UH2O4 (space group Cmce), +3% biaxial (100) strain at constant perpendicular cell length
functional: r²SCAN
remark: doubtful
hole effective mass mh* harmonically averaged over directions: 1.961 m_e

Cd2Zn3S3Te2 (space group R3m)
functional: r²SCAN
hole effective mass mh* harmonically averaged over directions: 0.296 m_e

Cu2HgSiSSe3 (space group Cm)
functional: r²SCAN
hole effective mass mh* harmonically averaged over directions: 0.265 m_e
median energy of optical transitions: 3.868 eV

hexachlorobenzene (C6Cl6), under biaxial strain of -0.5% in the (100) plane
functional: r2SCAN+D3(BJ)-ATM
hole effective mass mh* harmonically averaged over directions: 3.138 m_e
E(ε) − E(0): 0.028 meV atom⁻¹
average in-plane stress (tensile positive): -0.079 GPa

Cs2TiClBr5 (space group I4mm)
functional: PBEsol
remark: doubtful
hole effective mass mh* harmonically averaged over directions: 1.155 m_e

CH6BF4N3 (space group R3m), under 2 GPa pressure
functional: LDA
hole effective mass mh* harmonically averaged over directions: 3.023 m_e

perovskite CdTiO3 (space group Pnma)
functional: r²SCAN
hole effective mass mh* harmonically averaged over directions: 5.064 m_e
median energy of optical transitions: 5.522 eV

CdBiAsO5 (space group P-1), under biaxial strain of -1.5% in the (001) plane
functional: r²SCAN
remark: doubtful
hole effective mass mh* harmonically averaged over directions: 2.079 m_e

Mg2PbCl6 (space group P-31m)
functional: HSE06
remark: doubtful
hole effective mass mh* harmonically averaged over directions: 1.010 m_e

SnTeS4 (space group P2/m), +1.5% [100]/[010] shear strain
functional: r2SCAN+D3(BJ)
remark: doubtful
hole effective mass mh* harmonically averaged over directions: 0.580 m_e

cinnabar-type HgSe (space group P3221), on the lattice of HgS
functional: TASK
hole effective mass mh* harmonically averaged over directions: 0.803 m_e
measured: unstrained HgSe (zinc blende, F-43m): hole mass 0.78 m_e (single value)

PbCd3SeTe3 (space group Pmm2), +0.5% biaxial strain in the (001) plane
functional: PBEsol
remark: doubtful
hole effective mass mh* harmonically averaged over directions: 0.804 m_e